According to transition-state theory on r2SCAN+rVV10 (no better than guessing on published processes), the initial uptake of MoOF4 after the inhibitor acetylacetone (enol) (100 Pa; a layer with a one-molecule gap in each cell wherever it stays) on adsorbate-free Mo(110) against non-crystalline Si₃N₄ with 4.3 NH₂ and 4.3 NH per square nanometre (partial pressure of the precursor: 10 Pa) (remark: this method missed its lab check on sticking probabilities; first steps on ideal surfaces, not a film's selectivity; one patch of a glass that a learned potential made; the slab has a lower form; this approach missed its lab check on selectivity; uptake on Mo(110) may be too high) has a log10 of the uptake rate on Mo(110) over that on Si3N4 (250 °C) of 0.0, a log10 of the uptake rate on Mo(110) over that on Si3N4 (400 °C) of 0.0 and a log10 of the uptake rate on Mo(110) over that on Si3N4 (550 °C) of 8.0.